[MACE-MPA-0 (machine-learned potential)] Sn₂Ir₂Ca [Cmme], Sr_Ca, 1 out of 6: substitution energy = -0.1 eV
[hybrid DFT (HSE06)] HgCuAgSiSe₄ [I4̄], Ga_Hg, 1 out of 4 (remark: doubtful: it includes the strain energy of another functional's geometry): substitution energy = 0.3 eV
[N12] Cu₈Ni(001) surface [I4/mmm], 5.3 Å thick layer: work function = 4.3 eV
[r2SCAN+rVV10] SnMgO₂ [Pmm2]: formation energy = -2.0 eV/atom
[DFT (PBEsol)] ZrHf₄S₈Te₂, neutral v_S (site 2 of 4) in a sheet, 30-atom cell, μi = μi(pure element): formation energy = 3.5 eV
[HSE03] Se₃S [P1]: electron effective mass = 0.69 m_e
[DFT-LDA] AgTiZr [Cm]: calculated band gap = 0.0 eV
[hybrid DFT (HSE06)] In₂Ti(100) surface [Cmmm], 6.3 Å thick layer: work function = 4.1 eV
[revTPSS] ZrICl [C2/m], freestanding sheet, 1-layer: electron affinity = 3.5 eV
[hybrid DFT (HSE06)] HgCsBrI₂(001) surface [P2₁/m], 8.2 Å thick layer: calculated band gap = 3.4 eV
[hybrid DFT (HSE06)] GaCu₂La₂ [C2/m], neutral Ga_Cu, supercell of 35 atoms: density of states within about 0.4 eV of the Fermi level = 0.657 states/eV per atom
[HSE12s] NpLi₂Na₂O₅(010) surface [Cm], 9.0 Å thick layer: largest spin moment on one atom = 1.062 μB
[HSE03] Sn2Pt2SSe7 [Cm] (remark: doubtful): electron effective mass = 0.48 m_e
[DFT (r2SCAN)] In₃Au₂Pd₃ [P6₃/mcm], Hg_Au, 1 out of 8: density of states within about 0.4 eV of the Fermi level = 0.405 states/eV per atom
[DFT (r2SCAN)] Y₈GeP₃Te₄ [R3̄m], Br_Te (site 1 of 2), 1 out of 8: lattice constant a = 8.285 Å, lattice constant c = 21.18 Å, mean distance from the doped site to its 6 nearest neighbours = 3.157 Å, change in volume per atom = -0.530 %
[DFT (PBEsol)] Sc2SeS [P63/mmc], neutral S vacancy, 32-atom cell (remark: doubtful: the average over energy may be far from the value at the Fermi level itself, and can even change the other way): density of states within about 0.4 eV of the Fermi level = 0.467 states/eV per atom
[hybrid DFT (HSE06)] CrMo₂VN₄(112̄0) surface [P3m1], 5.5 Å thick layer: calculated band gap = 0.0 eV
[DFT (r2SCAN)] MoSi2-type Ti2Pd [I4/mmm], Mn substituting for Ti, 1 in 18: lattice constant a = 3.100 Å, lattice constant c = 9.910 Å, mean distance from the doped site to its 14 nearest neighbours = 2.936 Å, change in volume per atom = -0.319 %
[DFT (PBEsol)] Cr₃N₂, slab model of the (0001) surface, thickness t ≈ 7 Å: density of states within about 0.2 eV of the Fermi level = 0.954 states/eV per atom
[DFT (r2SCAN)] GaAgSc₂ [Fm3̄m], neutral Ga_Ag, 32-atom cell, μi = μi(pure element): formation energy = -0.5 eV
[vdW-DF3-opt1] LiAu₂PO₄ [I4̄]: density of states within about 0.4 eV of the Fermi level = 0.450 states/eV per atom
[hybrid DFT (HSE06)] Ni₄Pd₃Co(100) surface [I4/mmm], 7.4 Å thick layer (remark: doubtful: the cells may be in different spin or electronic states, so their differences needn't come from the stated change): work function = 4.5 eV
[DFT (r2SCAN)] Ga₃Sc₄Ge [Pmm2]: lattice constant a = 3.821 Å, lattice constant b = 4.061 Å, lattice constant c = 10.14 Å
[DFT (r2SCAN)] Ca3Mg4Ge4 [C2/m], neutral Mg vacancy, 33-atom cell: mean outward shift of the defect site's first shell of neighbours = -0.023 Å, largest shift of a host atom = 0.482 Å